First-principles data

We ran ωB97M-V//ωB97X-D3(BJ) on gaseous La(CF3)2 (name: bis(trifluoromethyl)lanthanum) and found that its La 6s AO contribution to the excess-electron MO (rearranged anion) is 43 %, its La 5d AO contribution to the excess-electron MO (rearranged anion) is 40 %, its fraction of the rearranged anion's excess-electron orbital lying outside the occupied free-atom shells is 16 % and its root-mean-square radius of the orbital occupied by the excess electron in the rearranged anion is 2.4 angstrom.